First-principles data

near-interface O interstitial in the o-Hf0.5Zr0.5O2(100)/a-SiO2 stack, 1.3 Å into amorphous SiO2 from interface 1, bonded to 1 O + 1 Si at charge 0 and to 1 Hf + 1 Si at charge -2
functional: TASK
remark: one site in one model; a metastable level in HSE06; the same calculation in HSE06 missed its lab check
transition level above valence band of orthorhombic Hf0.5Zr0.5O2 (0/-1): 1.73 eV
transition level above valence band of orthorhombic Hf0.5Zr0.5O2 (-1/-2): 0.59 eV